DFT results

* RuPd in R-3m, No. 166, superlattice, 1/1 stacking: DFT (PBE) crystal density 11.93 g cm⁻³, mean NN distance 2.722 Å, lattice constant a 2.722 Å, c 13.50 Å, average distance between Pd and its 12 nearest neighbours 2.734 Å, average distance between Ru and its 12 nearest neighbours 2.734 Å
* YGaN2 in P3m1: DFT (PBEsol) volume 14.6 Å³/atom
* TiSnO4 in Cmmm, 3 + 3 superlattice: DFT (PBEsol) volume 11.3 Å³/atom
* ZrSeTe, sheet, 180°-twisted bilayer with Te in the hollow position: HSEsol (remark: doubtful) electron affinity (EA) 5.20 eV
* SnBiSbTe4, sheet, two layers, parallel, Te over Bi: rev-vdW-DF2 (remark: doubtful) ionization potential 5.08 eV
* MgZnCd2O4 in P4/mmm, 1 + 1 superlattice: SevenNet-0 (machine-learned potential) ΔHf -1.43 eV per atom
* PdAu in P-6m2, No. 187: DFT (r2SCAN) density of states within about 0.4 eV of the Fermi energy 0.611 states/eV per atom
* In2AlGaP4 in P-4m2, 1 + 1 superlattice: DFT (PBEsol) volume 22.6 Å³/atom
* InScN2 in P3m1: MACE-MPA-0+D3(BJ) (machine-learned potential) volume 14.8 Å³/atom
* CuGeO2 in P3m1, No. 156: DFT (PBE) total magnetic moment per atom 0.06 μ_B/atom
* NaAgTe in P4/nmm: DFT (PBE) electron effective mass 0.08 m0
* Pb3CdSe2S2 in R3m, No. 160, superlattice, 2/2 stacking: DFT (PBEsol) crystal density 7.807 g cm⁻³, mean NN distance 2.907 Å, lattice constant a 4.161 Å, c 40.69 Å, average distance between Se and its 6 nearest neighbours 2.980 Å, average distance between S and its 6 nearest neighbours 2.906 Å
* Ga6As4BiSb in P-4m2, No. 115, superlattice, 1/1 stacking: WC (remark: doubtful: it includes the strain energy of another functional's geometry) ΔHf -0.17 eV per atom
* HgGeSe2, sheet, bilayer, one layer rotated by 180°, Se directly above Se: rev-vdW-DF2 (remark: doubtful: the smearing may have much effect on the result) electron affinity (EA) 5.56 eV
* GaAlSbAs in Pm, 1 + 1 superlattice: PET-OMAD-S (machine-learned potential) elastic Debye temperature θD 292.7 K
* NiPtFe2 in P4/mmm, No. 123, superlattice, 2/2 stacking: DFT (PBE) maximum site-projected spin moment 2.859 μB
* Ni2MnIn in Fm-3m: DFT (LDA) total magnetic moment per atom 1.01 μ_B/atom [observed: saturation moment per atom 1.11 μB (L21, spontaneous magnetisation at 4.2 or 5 K)]
* SnZnTe2, sheet, bilayer, 0° twist, Te atop Zn: PBE+D3(BJ) (remark: doubtful) electron affinity (EA) 5.36 eV
* C15 SrPt2: vdW-DF2 (remark: doubtful) density of states within about 0.4 eV of the Fermi energy 0.539 states/eV per atom
* GaSe, sheet, two layers, turned 180°, Se over a hollow: PBEsol+D3(BJ) binding energy per unit area between the two layers 0.462 J m⁻²
* Pb2GeSn in P-4m2, No. 115: DFT (PBEsol) ΔHf 0.25 eV per atom
* ZrS2, sheet, two layers, parallel, S over Zr: DFT (LDA) electron affinity (EA) 5.76 eV
* ScVAl2Sb2 in F222, No. 22: DFT (LDA) density of states within about 0.4 eV of the Fermi energy 0.595 states/eV per atom
* CoNiCu2Al4 in P4/mmm, 1 + 1 superlattice: PET-OMat-S (machine-learned potential) volume 12.5 Å³/atom
* TaS2, sheet: PBE+D3(BJ) ΔHf -1.08 eV per atom
* GeBi2SeTe3, sheet, two monolayers stacked with a 180° twist, tellurium above selenium: DFT (PBEsol) calculated band gap Eg 0.00 eV
* SnO2, sheet, bilayer, one layer rotated by 180°, O directly above O: HSEsol electron affinity (EA) 5.73 eV
* InGaSSe, sheet, 2L, θ = 0°, Se-over-hollow registry: revPBE+D3(BJ) ionization potential 5.73 eV
* Li4Ag2BiSb in P-4m2, No. 115, superlattice, 2/2 stacking: DFT (PBEsol) ΔHf -0.42 eV per atom
* BaSrZrTiO6 in Pm, No. 6, superlattice, 1/1 stacking: LAK (remark: doubtful) orientationally averaged effective hole mass (harmonic average) 1.380 m0
* cubic perovskite LaAlO3: HSE06@PBE calculated band gap Eg 5.17 eV [observed: LaAlO3 (amorphous): band gap 5.6 eV]
* Pd2CoNiSi4 in P21/m, 2 + 2 superlattice: DFT (PBEsol) volume 12.6 Å³/atom